First-principles data

r²SCAN predicts that VCrIr3Ni3 (space group P-6m2) has a lowest optical phonon at the zone centre (negative if imaginary) of 98.57 cm⁻¹.